(010) monoclinic Al$_2$GaInSb$_4$ surface in #8, thickness t = 4.4 Å
functional: DFT (LDA)
remark: doubtful: it includes the strain energy of another functional's geometry
surface energy: 0.53 J/m2

(10$\bar{1}$0) hexagonal N$_6$NbTa$_5$ surface in #189, thickness t = 9.0 Å
functional: DFT (r2SCAN)
remark: doubtful: it includes the strain energy of another functional's geometry
surface energy: 3.42 J/m2

GaInN$_2$, film with its surfaces parallel to the (11$\bar{2}$0) planes, about 8 Å thick, orientation given in the ordered crystal's axes, with scandium in place of the outermost indium
functional: DFT-PBEsol
calculated smallest direct gap: 1.567 eV

WSiC2 in P63mc, (11-20) surface, 7.8 Å film
functional: DFT-PBE
surface energy: 1.90 J/m2

cubic In$_3$N$_4$Y in #221, C$_\text{N}$ defect (next to 6 In), C doping level: 6.25%
functional: DFT (r2SCAN)
density of states within about 0.4 eV of the Fermi level: 0.163 states/eV per atom

PbAs2Se2Te2 in R-3m
functional: rVV10
calculated band gap: 0.17 eV

(11$\bar{2}$0) trigonal AlAsGaN surface in #156, thickness t = 3.5 Å
functional: DFT (LDA)
calculated smallest direct gap: 2.124 eV

(110) L10 NiZn surface, thickness t = 11.5 Å
functional: DFT-PBEsol
density of states within about 0.2 eV of the Fermi level: 0.415 states/eV per atom